Computed values

Calculations on CH2CO(ads) → CH2C(ads) + O(ads) on the Ni(111) surface with harmonic transition-state theory on optB88-vdW//rev-vdW-DF2 (remark: the same calculation in rev-vdW-DF2 missed its lab check on barriers) yield a log10 of the rate constant of the forward reaction in s⁻¹ at 200 °C of 2.4, a log10 of the rate constant of the forward reaction in s⁻¹ at 300 °C of 4.2, a log10 of the rate constant of the forward reaction in s⁻¹ at 400 °C of 5.5, a 300 °C reverse rate constant per site at unit coverages, log10(k/s⁻¹) of 0.0 and a log10 of the fraction of gas-phase collisions with the surface that lead to reaction at 300 °C of -2.0.
Calculations on the reaction Mo(N(CH3)2)4* → Mo(CH3NCH2)(N(CH3)2)3* + H* on Mo(110) precovered with 11.4 O per nm² (1.75 nm² cell) with harmonic transition-state theory on RPBE//rev-vdW-DF2 (remark: includes a transfer of charge that depends on the cell, and is probably overstated; an adsorbed state may be short-lived; it may split as it lands; the layer has a lower arrangement that the search missed; may be too fast, as any rise to the separated fragments isn't counted) yield a log10 of the rate constant of the forward reaction in s⁻¹ at 200 °C of -9.0, a log10 of the rate constant of the forward reaction in s⁻¹ at 300 °C of -5.4 and a log10 of the rate constant of the forward reaction in s⁻¹ at 400 °C of -2.9.
With harmonic transition-state theory on r²SCAN+rVV10//rev-vdW-DF2, we obtain for the decomposition of surface-bound CH3CH(CH3)OH to surface-bound CH3CH(CH2)OH and H on Rh(111) with 3.0 coadsorbed PF3 per nm² (1.01 nm² of surface per periodic cell) (remark: the same calculation in rev-vdW-DF2 missed its lab check on clean surfaces' barriers; the slab's lower magnetic state isn't used; may be too fast, as any rise to the separated fragments isn't counted) a log10 of the rate constant of the forward reaction in s⁻¹ at 200 °C of 5.4, a log10 of the rate constant of the forward reaction in s⁻¹ at 300 °C of 6.5 and a log10 of the rate constant of the forward reaction in s⁻¹ at 400 °C of 7.3.
With harmonic transition-state theory on r²SCAN+rVV10//rev-vdW-DF2, we obtain for H* + MoF2* → HF* + MoF* on Si-terminated tetragonal MoSi2(112) (remark: the same calculation in rev-vdW-DF2 missed its lab check on barriers; the surface itself rearranges) a log10 of the forward rate constant in site⁻¹ s⁻¹ at 200 °C and unit coverages of 8.5, a log10 of the forward rate constant in site⁻¹ s⁻¹ at 300 °C and unit coverages of 9.4, a log10 of the forward rate constant in site⁻¹ s⁻¹ at 400 °C and unit coverages of 10.0 and a 300 °C reverse rate constant per site at unit coverages, log10(k/s⁻¹) of 6.4.